First-principles data

low-density amorphous structure of InGaZnO₄ at 5.24 grams per cubic centimetre, O atom (bonded to 3 In at 2.05 to 2.18 Å), sample 3, generated by quenching, no defect introduced; r2SCAN with semicore states (remark: such values missed their lab check; a learned potential made the glass); NQCC C_Q for ¹⁷O: 3.00 MHz
amorphous InGaZnO_x (In/Ga/Zn molar ratio 3/1/1), O atom (bonded to 1 In and 3 Zn; 2.71 Å from the defect) at interstitial H (charge +1; as a hydroxyl; nearest metals Zn at 2.5 Å, In at 2.7 Å, Zn at 2.7 Å, In at 2.8 Å and Zn at 2.8 Å); LAK on r2SCAN geometries (remark: such values missed their lab check; a learned potential made the glass); NQCC C_Q for ¹⁷O: 1.97 MHz